Simulation summary

MoW3Te8 (space group #187) / LDA (remark: doubtful: it includes the strain energy of another functional's geometry) / ΔHf: -0.06 eV/atom
AgCu2PTe4 (space group #121) / r²SCAN / ΔHf: -0.04 eV/atom
Sr2MgCrO6 (space group I4/m) / r²SCAN / ΔHf: -2.61 eV/atom
Zr2AlSiGe (space group #44) / optPBE-vdW / ΔHf: -0.65 eV/atom
SrNi2Al (space group #166) / SCAN+rVV10 / ΔHf: -0.36 eV/atom
YCu2Ag2Zn2 (space group #44) / PET-OMat-S (machine-learned potential) / ΔHf: -0.20 eV/atom
CuAg3Si2Se6 (space group P1) / HSE06 / ΔHf: -0.37 eV/atom
Ti2Al (space group #71) / HSE06 (remark: doubtful: it includes the strain energy of another functional's geometry) / ΔHf: -0.32 eV/atom
CoNi3Al8 (space group #221) / PET-OMat-S (machine-learned potential) / ΔHf: -0.41 eV/atom
Sc2ZrAlC (space group #123) / r²SCAN / ΔHf: -0.72 eV/atom
Cd5Se3Te2 (space group #44) / SevenNet-0+D3(BJ) (machine-learned potential) / ΔHf: -0.48 eV/atom
CdSnPAs (space group #24) / rev-vdW-DF2 (remark: doubtful: it includes the strain energy of another functional's geometry) / ΔHf: -0.08 eV/atom
Pb2SeTe (space group Pmm2) / SCAN / ΔHf: -0.48 eV/atom
cubic RbZnF3 / GGA-PBEsol / ΔHf: -2.54 eV/atom
RbCdSbBr3Cl3 (space group P1) / PET-OMat-S+D3(BJ) (machine-learned potential) (remark: doubtful: it relaxed to a cell whose proportions differ from the given one's by over 8%) / ΔHf: -1.34 eV/atom
Sr2Ir (space group #225) / HSE06 (remark: doubtful: it includes the strain energy of another functional's geometry) / ΔHf: -0.03 eV/atom